Simulation summary

Zr2LaNaO6 in P4/mmm | SevenNet-0 (machine-learned potential) | Voigt–Reuss–Hill shear modulus 69.59 GPa | VRH-averaged elastic modulus E 182.6 GPa | C11 286.3 GPa | C12 76.33 GPa | C13 106.7 GPa | C33 309.8 GPa
BiAuInAg9 in P3m1 | r²SCAN (remark: doubtful) | electronic density of states near the Fermi level (within about 0.4 eV) 0.255 states/eV per atom
Ti3NbO8 in Immm, -0.5% biaxial strain in the (001) plane | GGA-PBE (remark: doubtful: the average over energy may be far from the value at the Fermi level itself, and can even change the other way) | electronic density of states near the Fermi level (within about 0.4 eV) 0.351 states/eV per atom
KSrCO3F in P-6m2, +1.5% uniaxial strain along [0001] | r²SCAN | strain energy Es 1.093 meV/atom | uniaxial tensile stress (negative in compression) 1.423 GPa
La2O2Te in I4/mmm | GGA-PBE | calculated minimum direct band gap 2.170 eV
Nb2EuO6 in P4/mmm, -2% uniaxial strain along [001] | GGA-PBEsol (remark: doubtful) | electronic density of states near the Fermi level (within about 0.2 eV) 0.574 states/eV per atom | spin polarisation in the vicinity of the Fermi level 77.72 %
ordered InP0.5As0.5 in P3m1 | r2SCAN+D4 | lowest optical-branch frequency at the BZ center (negative for an imaginary mode) 37.91 cm-1
ordered Ba0.5Sr0.5ZrO3 in Amm2, -0.5% biaxial strain in the (001) plane | GGA-PBEsol | strain energy Es 0.806 meV/atom | mean in-plane normal stress in the tension-positive convention -1.561 GPa
ordered InSb0.25As0.5P0.25 in P-42m | PET-OMAD-S+D3(BJ) (machine-learned potential) | Voigt–Reuss–Hill shear modulus 24.22 GPa | VRH-averaged elastic modulus E 63.66 GPa | C11 77.59 GPa | C12 46.00 GPa | C13 47.07 GPa | C33 78.75 GPa
ordered Zr0.5Ti0.5SSe, 2D form, +0.5% uniaxial strain in its plane, at right angles to a shortest lattice vector | PBE+rVV10L | E_vac − EF 5.5 eV
InGa2YN4 in P-42m | LDA | me* 0.18 m₀
WNb2Ti3N6 in Cmmm | GGA-PBEsol | calculated bandgap 0.0 eV
AlScLa2O6 in C2/m, on the lattice of La2LuAlO6 | r2SCAN+rVV10 | harmonic average of the effective mass of holes over crystal directions 1.439 m₀
AlIn2ScO6 in R3 | GGA-PBEsol | harmonic average of the effective mass of holes over crystal directions 1.544 m₀ | Voigt–Reuss–Hill shear modulus 77.14 GPa | VRH-averaged elastic modulus E 203.1 GPa | C11 321.1 GPa | C12 164.4 GPa
Al3B5N8 in P3m1 | r2SCAN+SOC (remark: doubtful: it includes the strain energy of another functional's geometry) | ΔHf -0.6 eV atom⁻¹
zinc-blende ZnS in F-43m | GGA-PBEsol | harmonic average of the effective mass of holes over crystal directions 0.355 m₀ [measured: hole mass = 0.59 m_e (zincblende, 300 K)]
ordered ZnSe0.875Te0.125 in R3m | Stillinger-Weber (force field) | lowest optical-branch frequency at the BZ center (negative for an imaginary mode) 25.83 cm-1
GaLu2Mg in Fm-3m | MACE-MPA-0 (machine-learned potential) | cell volume per atom 23 Å^3/atom
wurtzite BP in P63mc | r²SCAN | harmonic average of the effective mass of holes over crystal directions 0.340 m₀ | Voigt–Reuss–Hill shear modulus 173.9 GPa | VRH-averaged elastic modulus E 389.2 GPa | C11 426.9 GPa | C12 57.80 GPa [measured: BP (F-43m): shear modulus = 136 GPa, Young's modulus = 324 GPa]
W2ReO9 in Cmmm | MS2 | electronic density of states near the Fermi level (within about 0.4 eV) 0.136 states/eV per atom
PtTiS4 in P2/m | PET-OMat-S+D3(BJ) (machine-learned potential) | cell volume per atom 18 Å^3/atom
In2GaAlSb4 in Fmm2, +1.5% biaxial strain in the (001) plane, other dimensions held | GGA-PBE | average nearest-neighbor distance 2.767 angstrom | minimum distance from Al to its nearest neighbors 2.728 angstrom | maximum first-shell bond length around aluminum 2.751 angstrom
ZrMoN2 in R-3m, at 10 GPa | CHGNet 0.3.0 (machine-learned potential) | cell volume per atom 11 Å^3/atom
AlGa2N3 in Cm | AM05 | cell volume per atom 11 Å^3/atom